Calculated properties

Task: estimate the HISS result for Y3NpSb4 in Pm-3m, cubic (remark: doubtful: it includes the strain energy of another functional's geometry).
Answer: ΔH_mix relative to NpSb (Fm-3m) and YSb (Fm-3m) -1.069 meV/atom